Calculations on LiSi2Sb3 in Imm2, #44 with HSEsol yield a computed band gap E_g of 0.00 eV.